DFT results

crystal & case & theory & distance between the Nb and C atoms whose bond is broken in the reaction [Å] & Mayer bond order (MBO) of the Nb–C bond cleaved during the reaction & distance between the Al and H atoms whose bond is broken in the reaction [Å] & Mayer bond order (MBO) of the Al–H bond cleaved during the reaction & Nb–H separation for the bond created by the reaction [Å] & Mayer bond order of the new Nb–H bond made by the reaction \\
\hline
product complex for the gas-phase ligand-exchange reaction Nb(CH$_{3}$)$_{3}$Cl$_{2}$ + AlH$_{3}$ → NbH(CH$_{3}$)$_{2}$Cl$_{2}$ + AlH$_{2}$(CH$_{3}$) & total electron spin 0 & ωB97X-D3(BJ) & 4.18 & 0.00 & 2.22 & 0.11 & 1.73 & 0.85 \\